DFT results

We ran r²SCAN+D3(BJ) on trigonal Al3As2Sb (space group P3m1) (uniaxial strain ε = -1.5% along [0001]) and found that its energy difference ΔE with respect to the unstrained lattice is 2.211 meV atom⁻¹ and its uniaxial stress (tension positive) is -1.908 GPa.
When orthorhombic CuGaSiO4 (space group I2_12_12_1) (at p = 3 GPa) is calculated with LDA, the average electron effective mass is 0.48 mₑ.
When trigonal ordered Mg0.25Zn0.75O (space group P3m1) (under biaxial strain of -1% in the (0001) plane) is calculated with PBEsol, the average electron effective mass is 0.20 mₑ.
We ran PBEsol on YScAl2O6 (space group P21/c) and found that its minimum first-shell coordination distance d_min of O is 1.756 angstrom and its maximum first-shell bond length around oxygen is 1.870 angstrom.